AgVTeO5 (P21/c)
functional: r2SCAN+rVV10
magnetic moment per atom: 0.00 Bohr magnetons per atom

beta-MoGe$_2$ (I4/mmm), (110) face
functional: r2SCAN+rVV10
surface energy γ: 2.15 J/m²

Pr4Th6H6Se15 (P63/m)
functional: r2SCAN
volume: 22.2 Å³ per atom

Be2GeSiP4 (I-4)
functional: HSE06
E$_f$: -0.40 eV per atom

ThHf$_2$O$_6$ (P$\bar{3}$1m)
functional: r2SCAN
magnetic moment per atom: 0.00 Bohr magnetons per atom

CrTaO$_4$ (Cmmm)
functional: r2SCAN+U
volume: 10.9 Å³ per atom

Sc$_5$Zr$_2$Ta$_3$Os$_{10}$ (I4/mmm), (107) face
functional: r2SCAN
surface energy γ: 3.04 J/m²

Co$_2$NbAl (I4/mmm)
functional: r2SCAN
volume: 13.1 Å³ per atom

MAX-phase Cr$_2$GeC
functional: PBEsol
remark: the magnetic order is undecided
maximum on-site magnetic moment: 0.47 μB
spontaneous magnetization: 0.00 T
absolute DOS spin polarization at E$_F$: 0.00 %
energy advantage of parallel spin alignment over the best alternative arrangement: -3 meV per magnetic atom

Ag$_2$MgGeS$_4$ (I$\bar{4}$), vacancy on the sulfur sublattice
functional: the study of a defect in DD-RSH-CAM (with r2SCAN+rVV10's lattice and size correction)
donor ionisation energy E$_C$ − E$_D$ calculated with DD-RSH-CAM: 2.28 eV
acceptor charge transition level (CTL) of the defect above E$_V$ in DD-RSH-CAM: 2.91 eV
depth of the deepest anion vacancy level from the nearest band edge (DD-RSH-CAM): 0.97 eV

Al$_5$As$_3$SeS$_2$ (Pmc2$_1$), (210) face
functional: r2SCAN+rVV10
remark: perhaps lowered by a distortion
surface energy γ: 0.72 J/m²

Y$_3$Ni$_2$C$_4$I (Amm2)
functional: r2SCAN
G: 52 GPa
Young modulus: 131 GPa

PdIn$_2$I$_8$ (C2/m)
functional: DD-r2SCANH with spin-orbit coupling
theoretical band gap: 2.21 eV

ZnAl2SiN4 (I-42m)
functional: r2SCAN
E$_f$: -1.29 eV per atom

CsHf6O11N (C2/c)
functional: HSE06
theoretical band gap: 5.76 eV

LaBi$_{10}$CuTa$_4$O$_{28}$ (P1)
functional: HSEsol
E$_f$: -1.86 eV per atom

EuIn23As8Se23Br (Cm)
functional: HSE06
theoretical band gap: 0.90 eV

Sc$_6$Ta$_5$Re$_3$N$_{16}$ (Amm2)
functional: PBEsol
volume: 10.7 Å³ per atom

K$_2$Sn$_2$O$_3$ (P4$_1$2$_1$2)
functional: HSE06
theoretical band gap: 1.76 eV

Rb$_2$GdScO$_4$ (P$\bar{3}$1m)
functional: r2SCAN+U, at the ground state's structure
predicted Ce³⁺ 5d level position below the host CBM: 0.41 eV

InSiO$_3$ (C2/c)
functional: r2SCAN
ρ: 4.98 g/cm^3
signed distance to the hull of all other phases (positive above): 130 meV atom⁻¹
crystal binding energy relative to isolated atoms: 5.43 eV per atom

Cs$_8$(SH)$_4$(SeH)$_3$F (Pm), (011) face
functional: r2SCAN+rVV10
surface energy γ: 0.24 J/m²

GeSi$_2$P$_3$ (P4/m)
functional: r2SCAN
E$_f$: -0.13 eV per atom

CuBe$_4$O$_5$ (P4$_2$/mmc)
functional: r2SCAN+U
compression modulus: 213 GPa